We ran r2SCAN with a full core hole on an O atom (neighbours Zn at 1.89 Å (which has 4 O), Ga at 1.97 Å (4 O), In at 2.37 Å (6 O), In at 2.37 Å (6 O); 1.89 Å from the defect) at an O vacancy (charge 0; the missing O was bonded to 1 In and 2 Ga; nearest metals Ga at 1.6 Å, Ga at 1.8 Å, In at 2.3 Å, Zn at 2.9 Å and Zn at 3.0 Å) in amorphous InGaZnO4 (remark: such values missed their lab check; a learned potential made the glass) and found that its O K-edge XAS onset shift vs. the same atom in the defect-free structure is -0.45 eV and its ΔE_centroid (O K-edge XAS, relative to the same atom without the defect) is -0.17 eV.